DFT results

[DFT (PBEsol)] V2Pd in Fd-3m, neutral N interstitial, 24-atom cell: density of states within about 0.4 eV of the Fermi level = 0.915 states/eV per atom
[DFT (PBEsol)] IrRh6Pd in No. 123, Co replacing Pd, 1/4 substitution: density of states within about 0.4 eV of the Fermi level = 1.291 states/eV per atom, spin polarisation near the Fermi level = -0.36 %, net spin moment of the cell = 2.163 μB, largest spin moment on one atom = 1.669 μB
[MS-B86bl] YPt3P in Pm, Se substituting for P, 1 in 6: density of states within about 0.4 eV of the Fermi level = 0.460 states/eV per atom
[WC] Nb2CrFe3 in No. 194, Hf replacing Nb, 1/12 substitution (remark: doubtful): density of states within about 0.4 eV of the Fermi level = 1.330 states/eV per atom, spin polarisation near the Fermi level = -8.51 %, net spin moment of the cell = 21.46 μB, largest spin moment on one atom = 1.572 μB
[hybrid DFT (HSE06)] Ta2Nb5 in No. 139, neutral Nb vacancy (site 3 of 3), supercell of 35 atoms: density of states within about 0.4 eV of the Fermi level = 1.129 states/eV per atom
[r²SCAN+SOC] B2 ruthenium aluminide in No. 221, Sc replacing Ru, 1/16 substitution: density of states within about 0.4 eV of the Fermi level = 0.718 states/eV per atom
[r²SCAN+SOC] AgCu2 in Fd-3m, Au substituting for Ag, 1 in 8: density of states within about 0.4 eV of the Fermi level = 0.299 states/eV per atom
[DFT (LDA)] marcasite-type ruthenium dinitride, C replacing N, with 6.25% carbon: density of states within about 0.4 eV of the Fermi level = 0.511 states/eV per atom
[DFT (r2SCAN)] Zr5Zn in No. 123, In replacing Zn, with 25% indium: density of states within about 0.4 eV of the Fermi level = 1.117 states/eV per atom
[hybrid DFT (HSE06)] CaRh6Ge3Sb in No. 187: density of states within about 0.4 eV of the Fermi level = 0.272 states/eV per atom
[r²SCAN+SOC] Pt2Sn3 in No. 194, Ge replacing Pt, with 6.25% germanium: density of states within about 0.4 eV of the Fermi level = 0.311 states/eV per atom
[DFT (r2SCAN)] α-TiAu, Zr replacing Au, with 25% zirconium: density of states within about 0.4 eV of the Fermi level = 1.060 states/eV per atom
[HISS] Zr2AuAg in No. 139, Cd replacing Ag, 1/8 substitution: density of states within about 0.4 eV of the Fermi level = 0.868 states/eV per atom
[DFT (r2SCAN)] La2YPt4Ga3 in No. 21, Al replacing Ga (8-fold site), 1/9 substitution: density of states within about 0.4 eV of the Fermi level = 0.624 states/eV per atom
[MS0] Sr2IrNi in R3m: density of states within about 0.4 eV of the Fermi level = 1.169 states/eV per atom
[DFT (PBEsol)] BaAgZn2 in R-3m, neutral N interstitial, 32-atom cell: density of states within about 0.4 eV of the Fermi level = 0.550 states/eV per atom